DFT results

crystal	system	method	remark	ZPL energy for hole capture by the 0 charge state [eV]	structural relaxation energy after a defect of charge 0 captures a hole [eV]	average vibrational quantum for hole capture by a center of charge 0 [meV]	lower bound on the HR factor for hole capture at charge 0	classical hole capture barrier (q = 0) [eV]	vertical emission energy for radiative hole capture by the 0 state [eV]
fluorite calcium fluoride	scandium-on-calcium substitution	DD-RSH-CAM	this method missed its lab check on levels	10.41	2.02	49	41.5	8.68	8.39